DFT results

Crystal  Space group  System  Theory  Remark  Result
3C-SiC  F-43m  Ge on Si's site, neutral, 1e20 defects/cm³  PBEsol (partly with r2SCAN force constants) + T-matrix and Boltzmann transport  the same calculation in r2SCAN missed its lab check  average defect scattering rate of 2 THz phonons from the force-constant difference alone 0.0019 ns⁻¹; average defect scattering rate of 3 THz phonons from the force-constant difference alone 0.014 ns⁻¹; average defect scattering rate of 4 THz phonons from the force-constant difference alone 0.068 ns⁻¹; average defect scattering rate of 6 THz phonons from the force-constant difference alone 0.81 ns⁻¹; average defect scattering rate of 8 THz phonons from the force-constant difference alone 6.6 ns⁻¹; average defect scattering rate of 12 THz phonons from the force-constant difference alone 3.6 ns⁻¹
gaseous NO  -  name: nitric oxide  ωB97X-D3(BJ)  -  distance between the nitrogen and oxygen atoms 1.143 Å
Rh(001)/P4mm-BaTiO3(001)/Rh(001) junction in short circuit  -  16 cation planes thick, ending in TiO2 below and BaO above, fcc Rh strained to fit the film, abrupt single-domain model, polarized toward the top interface, reached by spontaneous reversal from the opposite polarity  r2SCAN+rVV10  the same calculation in HSE06 missed its lab check  φ_Bn at the interface where P points from the electrode into the film 0.48 eV; electron barrier height for polarization directed toward the interface 0.80 eV; hole barrier height for polarization directed away from the interface 1.75 eV; hole SBH at the interface on the head side of the polarization vector 1.43 eV
Rh  Fm-3m  Ta–vacancy pair moving on the Rh sublattice, path: the lowest for long-range travel  RPBE  a rival form or path lies close; the same calculation in PBEsol missed its lab check  lowest eigenvalue of the saddle-point elastic dipole tensor relative to the orientation-averaged ground state (positive for lattice expansion) -1.4 eV; ΔP_2 (ΔP_1 ≤ ΔP_2 ≤ ΔP_3), principal values of the saddle-point elastic dipole minus the orientation-averaged ground-state dipole, positive = expansive 2.8 eV; highest principal value of the activation elastic dipole tensor (saddle point minus orientation-averaged ground state, positive for expansion) 12.6 eV